Simulation summary

According to ωB97M-V on a saddle from the learned potential OrbMol-v2, the exchange reaction RhF$_6$(g) + SiH$_2$Cl$_2$(g) → RhClF$_5$(g) + SiH$_2$ClF(g) (remark: not checked against measurements; DFT didn't confirm this saddle) has a transition-state electronic energy relative to the separated reactants (quartet path) of -34.2 kJ/mol.

At the transition-state theory on HSE06-D3(BJ)//r2SCAN+rVV10 level, MoO2Cl2 adsorbed on a full inhibitor layer of phenol (bound by phenol → C6H5O* + H*; 1.7 per nm²), less one molecule per cell, on NH$_2$/NH-terminated amorphous Si$_3$N$_4$ (4.3 NH$_2$/nm², 4.3 NH/nm²) (1.16 nm² cell) (remark: not checked against measurements; one patch of a glass that a learned potential made; the slab has a lower form; with estimated vibrations) shows an Arrhenius E$_{des}$ for intact molecular desorption at 400 °C of 1.65 eV, a lg(k$_{des}$/s⁻¹), molecular desorption, T = 250 °C of 2.7, a lg(k$_{des}$/s⁻¹), molecular desorption, T = 400 °C of 6.2 and a lg(k$_{des}$/s⁻¹), molecular desorption, T = 550 °C of 8.5.

At the ωB97X-D3(BJ) level, gaseous MoF5(NH2) (name: amidopentafluoromolybdenum) shows a center-to-ligand d$_{min}$(Mo–F) of 1.835 Å, a longest center-to-ligand Mo–F distance of 1.852 Å, a R_Mo–N of 1.906 Å, a smallest angle subtended at molybdenum by two bonded fluorine atoms of 84 deg, a maximum F-Mo-F angle of 163 deg and a smallest ∠(F–Mo–N) of 79 deg.

At the DD-PBE0 level, the +2 charge state of the peroxide created when holes self-trap in amorphous InGaZnO$_4$ with its density lowered to 4.75 g/cm³ (on atoms within a few Å of an O site at the top of the valence band, originally bonded to Zn at 1.91 Å, Zn at 1.98 Å, In at 2.06 Å) (remark: a learned potential made the glass; not checked against measurements, and a related check on crystals missed; a single hole may be bound too weakly; one site in one model) shows an effective Hubbard correlation energy U of the defect of 0.26 eV.

At the r2SCAN meta-GGA level, a stack of pseudomorphic Ge on Si0.25Ge0.75(001) (interface 2) (remark: not checked against measurements) shows a conduction band offset (CBM of Si0.25Ge0.75 less that of Ge) of -0.06 eV.

According to r2SCAN+rVV10//rev-vdW-DF2, the reaction H$_2$* + Cl* → HCl* + H* on Ni(111) (remark: not checked against measurements) has a Δ$_r$E for separately adsorbed species of 1.11 eV.

According to ωB97M-V/C-PCM//B3LYP-D4, Ge–Si bond cleavage in GeF$_3$-SiH$_3$ (a cluster model of SiGe) by F⁻ in aqueous solution (3 further explicit waters, etchant at 1 mol/L, associative path) (remark: this method missed its lab check) has a relative Gibbs energy of the pre-reactive complex (25 °C, separated reactants as zero) of 49.1 kJ/mol, a G$_{rel}$ of the 1st intermediate (adduct, T = 25 °C, referenced to separated reactants) of -23.5 kJ/mol, a Gibbs free energy change ΔG on going from the separated reactants to the second TS (Ge–O bond formation) at 25 °C of -19.1 kJ/mol, a free energy of intermediate 2 (an adduct) with respect to the isolated reactants at 25 °C of -16.9 kJ/mol, a Gibbs energy ΔG at 25 °C of the third TS referenced to the separated reactants (Ge–Si bond rupture accompanied by 2 hydrogen transfers) of 133.3 kJ/mol and a product-complex free energy at 25 °C, referenced to the free reactants of -50.7 kJ/mol.

According to HSE06 on r2SCAN geometries, a Zn atom (bonded to 4 O at 1.99 to 2.07 Å) in amorphous mixed oxide of indium, gallium and zinc in the atomic proportions 1:4:1 (defect-free, quenched sample 1) (remark: such values missed their lab check; a learned potential made the glass) has a ⁶⁷Zn quadrupolar coupling constant C_Q of -20.4 MHz.